Co₄Ni (Immm), ε_biax = +1% in the (100) plane / vdW-DF-cx / density of electronic states g(E) within roughly 0.2 eV on either side of the Fermi level 1.116 states/eV per atom / spin polarisation in the vicinity of the Fermi level -71.81 % / largest atomic spin magnetic moment 1.601 μ_B
SrCaSnPbTe₄ (P2/m), under uniaxial strain of +1% in the [010] direction / DFT (r2SCAN) / calculated electronic band gap 1.54 eV
Pd₅Zn₃ (Cmmm), +3% (010) biaxial strain, out-of-plane dimension fixed / DFT (r2SCAN) (remark: doubtful) / strain energy 25.93 meV atom⁻¹
MoRu₃Ni₂ (Amm2), under uniaxial strain of -2% in the [100] direction / hybrid DFT (HSE06) / calculated electronic band gap 0.00 eV
KSnAs (P63mc), -1% biaxial strain in the (10-10) plane / DFT-LDA / harmonic mean of the directional hole effective masses 0.260 m0 / strain energy 1.159 meV atom⁻¹ / average of the two in-plane principal stresses (tension taken as positive) -0.641 GPa
CoPd₄Ni₂Cu (P4mm), +2% (001) biaxial strain, out-of-plane dimension fixed / EAM (force field) / strain energy 10.78 meV atom⁻¹ / average of the two in-plane principal stresses (tension taken as positive) 6.307 GPa
C₃H₃BrN₂S₃ (P2₁/m) / DFT-LDA / volume per atom 14.7 Å³/atom
VBO₃ (R3̄) / TPSS (remark: not the ground state) / calculated E_g^dir 0.876 eV
Pb4Cd2Se5Te (P-3m1) / vdW-DF3-opt2 / calculated electronic band gap 0.27 eV
CaTiRhP₂ (I4̄m2), lattice fixed to that of CaMnRhP₂ / DFT (r2SCAN) / calculated electronic band gap 0.00 eV
HfSn₄S₈Se₂ (C2/m), ε_biax = +3% in the (001) plane / HSE06+D3(BJ) / calculated E_g^dir 1.832 eV
NbW2Te6 (Cm) / optB88-vdW (remark: doubtful: it includes the strain energy of another functional's geometry) / formation energy -0.10 eV atom⁻¹
CaMgSb (I4/mmm), under uniaxial strain of -3% in the [001] direction / BEEF-vdW / density of electronic states g(E) within roughly 0.2 eV on either side of the Fermi level 0.238 states/eV per atom / strain energy 6.847 meV atom⁻¹ / σ (uniaxial, tension positive) -2.709 GPa
K₃NaAu₂As₂ (Pm) / DFT (PBEsol) / volume per atom 27.3 Å³/atom
Ga2S3 (I41md), +2% uniaxial strain along [001], other dimensions held / mTASK (remark: doubtful) / electron effective mass m* 0.65 m0
In₃Al₄As₄P₃ (R3m) / SevenNet-0 (machine-learned potential) / elastic tensor component C44 17.44 GPa / Poisson's ratio ν_H in the Hill approximation 0.327 / empirical Vickers hardness estimate 3.567 GPa / polycrystalline longitudinal elastic wave velocity v_l 4.754 km s⁻¹ / polycrystalline transverse sound velocity 2.413 km s⁻¹ / θ_D from the mean sound velocity 276.5 K
NbNi2 (I4/mmm) / DFT (PBEsol) / elastic tensor component C13 152.3 GPa / elastic tensor component C33 401.8 GPa / elastic tensor component C44 81.95 GPa / Poisson's ratio ν_H in the Hill approximation 0.359
SnAg₂SbBi₂ (Cm) / hybrid DFT (HSE06) / bulk modulus B 60 GPa
BaLaNS (Pca2₁) / AM05 (remark: doubtful: it includes the strain energy of another functional's geometry) / formation energy -1.74 eV atom⁻¹
VCoSi (P6̄2m), lattice fixed to that of MnCoSi / OFR2 / net magnetization 0.29 μB per atom
PtV₂S₆ (C2/m) / rVV10 (remark: without LO-TO splitting) / ω_max(Γ) 398 1/cm
Ag5Cu2Au (Amm2) / DFT (PBEsol) / density of electronic states g(E) within roughly 0.4 eV on either side of the Fermi level 0.274 states/eV per atom / total-energy difference E − E(ordered Pmm2) 20.08 meV atom⁻¹
In₄GaN₄As (I4̄m2) / DFT (PBEsol) / 589 nm reflectivity 23.39 % / refractive index at a wavelength of 589 nm 2.822 / extinction coefficient at 589 nm 0.355 / refractive index at a wavelength of 193 nm 1.743 / extinction coefficient at 193 nm 1.841
SnGeSi4C4 (Cm) / DFT (r2SCAN) / minimum first-shell coordination distance d_min of Si 1.860 Å / maximum distance from Si to its first-shell neighbors 1.953 Å
ordered Sn₀.₁Ge₀.₃Si₀.₆ (R3m) / MACE-MPA-0 (machine-learned potential) / lowest optical-branch frequency at the BZ center (negative for an imaginary mode) 49.72 1/cm
Pt₇In₃ (C2/m), under uniaxial strain of +0.8% in the [010] direction / DFT (r2SCAN) / volume per atom 16.6 Å³/atom
C₈H₁₀N₂O₆ (P1), at 1.5 gigapascals / DD-RSH-CAM / calculated electronic band gap 6.68 eV
Na₄SrTe₂F₂ (P4/mmm) / HSE06@PBE / calculated electronic band gap 1.39 eV
UPdSn (P6/mmm) / DFT (r2SCAN) / bulk modulus B 118 GPa
TaAs₂ (C2/m), applied [010]–[001] shear of +0.75% / mBJ / 589 nm reflectivity 47.98 % / refractive index at a wavelength of 589 nm 4.792 / extinction coefficient at 589 nm 1.818 / refractive index at a wavelength of 193 nm 1.733 / extinction coefficient at 193 nm 2.786
CaPdAlGe (R3m) / PET-MAD-S 1.6 (machine-learned potential) / bulk modulus B 70 GPa
Sn₆S₅ (C2/m) / MVS / density of electronic states g(E) within roughly 0.4 eV on either side of the Fermi level 0.258 states/eV per atom